| crystal | space group | case | functional | result |
|---|---|---|---|---|
| monoclinic Na1 Nd2 O6 Os1 | P2_1/c, No. 14 | at 300 kelvin | r²SCAN | lattice thermal conductivity 3.1 W/(m K); isotopically pure lattice thermal conductivity 3.2 W/(m K); lattice thermal conductivity in 100 nm grains 2.3 W/(m K); lattice thermal diffusivity 1.2 mm²/s; isochoric heat capacity 2.54 MJ/(m³ K); heat capacity weighted anharmonic linewidth percent of frequency 2.8 |
| rhombohedral boron carbide | - | at 600 kelvin | r²SCAN | lattice thermal conductivity 58 W/(m K); isotopically pure lattice thermal conductivity 63 W/(m K); lattice thermal conductivity in 100 nm grains 32 W/(m K); lattice thermal diffusivity 14 mm²/s; isochoric heat capacity 4.28 MJ/(m³ K); heat capacity weighted anharmonic linewidth percent of frequency 0.43 |
| tetragonal Eu1 Ge4 In2 Ir4 | I-42m, No. 121 | at 300 kelvin | r²SCAN | lattice thermal conductivity (a) 3.5 W/(m K); lattice thermal conductivity (b) 3.5 W/(m K); lattice thermal conductivity (c) 3.6 W/(m K) |
| monoclinic Fe1 S1 Sb1 | P2_1/c, No. 14 | at 600 kelvin | r²SCAN | lattice thermal conductivity 7.7 W/(m K); isotopically pure lattice thermal conductivity 7.8 W/(m K); lattice thermal conductivity in 100 nm grains 4.6 W/(m K); lattice thermal diffusivity 3.2 mm²/s; isochoric heat capacity 2.43 MJ/(m³ K); heat capacity weighted anharmonic linewidth percent of frequency 0.96 |
| spinel-type HgAl2Se4 | - | at 300 kelvin | r²SCAN | lattice thermal conductivity 2.5 W/(m K); isotopically pure lattice thermal conductivity 2.5 W/(m K); lattice thermal conductivity in 100 nm grains 1.7 W/(m K); lattice thermal diffusivity 1.5 mm²/s; isochoric heat capacity 1.68 MJ/(m³ K); heat capacity weighted anharmonic linewidth percent of frequency 3.6 |
| monoclinic Ba1 O3 Sn2 | C2, No. 5 | at 300 kelvin | r²SCAN | lattice thermal conductivity 1.2 W/(m K); isotopically pure lattice thermal conductivity 1.2 W/(m K); lattice thermal conductivity in 100 nm grains 0.96 W/(m K); lattice thermal diffusivity 0.74 mm²/s; isochoric heat capacity 1.67 MJ/(m³ K); heat capacity weighted anharmonic linewidth percent of frequency 3.4 |
| hexagonal Ba1 Ge4 N7 Y1 | P6_3mc, No. 186 | at 600 kelvin | r²SCAN | lattice thermal conductivity 3.4 W/(m K); isotopically pure lattice thermal conductivity 3.5 W/(m K); lattice thermal conductivity in 100 nm grains 2.6 W/(m K); lattice thermal diffusivity 1.2 mm²/s; isochoric heat capacity 2.78 MJ/(m³ K); heat capacity weighted anharmonic linewidth percent of frequency 2.6 |
| BiCdSe2Br | Pnma | at 300 K | r2SCAN+rVV10 | lattice thermal conductivity (a) 0.62 W/(m K); lattice thermal conductivity (b) 1.1 W/(m K); lattice thermal conductivity (c) 0.63 W/(m K) |
| hexagonal Ba1 Fe4 O7 | P6_3/m, No. 176 | at 300 kelvin | r2SCAN+U | lattice thermal conductivity (a) 4.4 W/(m K); lattice thermal conductivity (b) 4.4 W/(m K); lattice thermal conductivity (c) 3.7 W/(m K) |
| orthorhombic F2 Mg2 O3 Se1 | Pnma, No. 62 | at 600 kelvin | r²SCAN | lattice thermal conductivity 3.5 W/(m K); isotopically pure lattice thermal conductivity 3.5 W/(m K); lattice thermal conductivity in 100 nm grains 2.9 W/(m K); lattice thermal diffusivity 1.1 mm²/s; isochoric heat capacity 3.27 MJ/(m³ K); heat capacity weighted anharmonic linewidth percent of frequency 3.5 |
| triclinic Ni1 O10 Ta2 Te2 | P-1, No. 2 | at 600 kelvin | r2SCAN+U | lattice thermal conductivity 2.5 W/(m K); isotopically pure lattice thermal conductivity 2.5 W/(m K); lattice thermal conductivity in 100 nm grains 2.1 W/(m K); lattice thermal diffusivity 0.81 mm²/s; isochoric heat capacity 3.04 MJ/(m³ K); heat capacity weighted anharmonic linewidth percent of frequency 4.7 |
| orthorhombic Pd1 S1 Sn1 | Pca2_1, No. 29 | at 300 kelvin | r²SCAN | lattice thermal conductivity 12 W/(m K); isotopically pure lattice thermal conductivity 12 W/(m K); lattice thermal conductivity in 100 nm grains 5.4 W/(m K); lattice thermal diffusivity 5.9 mm²/s; isochoric heat capacity 1.96 MJ/(m³ K); heat capacity weighted anharmonic linewidth percent of frequency 0.58 |